First-principles data

Formula; Symmetry; Case; Method; Remark; Result
ZrTaNbRu3; P4mm; -; OFR2; -; density of states within about 0.2 eV of the Fermi level 0.933 states/eV per atom
rubidium oxide (Rb2O); P-3m1; -; PBE0; doubtful: it includes the strain energy of another functional's geometry; energy relative to the Fm-3m structure 24.77 meV/atom
Al6P5As; C222; under uniaxial strain of +0.8% in the [010] direction; DD-r2SCANH; -; calculated band gap 2.34 eV
Ga4PAs2Sb; Pmm2; -; HSE06; -; calculated smallest direct gap 1.110 eV
barium strontium iron oxide (BaSrFe2O6); Fm-3m; -; PBEsol+DMFT; -; calculated band gap 0.00 eV
indium gallium phosphide (InGa2P3); Imm2; -; PBEsol; -; formation energy -0.32 eV per atom
potassium gold iodide (K5AuI4); C2/m; -; PBEsol; -; formation energy -1.30 eV per atom
potassium copper gold oxide (K2CuAuO4); Amm2; lattice parameters set to Rb2CuAuO4 values; DD-r2SCANH; -; calculated band gap 3.92 eV